Simulation summary

Crystal; Symmetry; Functional; Cell volume per atom [A^3/atom]
Ag2MnSe4Sn; I-42m; HISS; 27.2